Q: What does DFT (PBEsol) give for the (11-20) face of hexagonal Ca2NCl (P63/mmc) (3.6 Å film)?
A: The IP is 2.73 eV.

Task: estimate the DFT (PBEsol) result for Pt substituting for Pd (Pt_Pd) (site 1 of 3) in orthorhombic Sr2Pd4InAs3 (C222) (1 in 12).
Answer: DOS within ~0.4 eV of EF 0.528 states/eV per atom